With transition-state theory on HSE06-D3(BJ)//r²SCAN+rVV10, we obtain for the reaction Mo(cht)(CO)2* + H2 → Mo(cht)(CO)(H2)* + CO (with further changes of bonds) on a-HfO2:OH (6.7 per nm²) with Mo(cht)(CO)2* from the Mo(cht)(CO)3 → Mo(cht)(CO)2* + CO step (lateral cell area 1.19 nm², under 10 Pa of gas) (remark: not checked against measurements; a higher saddle may lie on the way; a lower path may exist; one patch of a glass that a learned potential made; other bonds change too; the precursor's own reaction is doubtful; the reference surface relaxed to a lower form; the surface rearranged as it relaxed; with estimated vibrations) a log10 of the net rate per site in s⁻¹, ignoring competing reactions (150 °C) of -26.5, a log10 of the net rate per site in s⁻¹, ignoring competing reactions (250 °C) of -20.8, a log10 of the net rate per site in s⁻¹, ignoring competing reactions (350 °C) of -17.0 and a log10 of the net rate per site in s⁻¹, ignoring competing reactions (450 °C) of -14.2.